First-principles data

Compound, Space group, Case, Theory, Electron affinity [eV]
orthorhombic HZO, Pmmn, "(100) surface plane, 3.6 Å slab", HSE06@PBE, 1.77
trigonal Ga2PAs, P3m1, "(11-20) surface plane, 4.0 Å slab", PBE, 3.73